Simulation summary

In the lab, unstrained ZnTiO3 (R-3) shows a band gap of 3.1 eV. According to LDA+U, ZnTiO3 (Pna21) (-1.5% biaxial strain in the (001) plane) has a calculated band gap Eg of 3.25 eV. At the LAK level, ZnSiN2 (P21/c) (at 5 GPa) shows a calculated band gap Eg of 4.23 eV.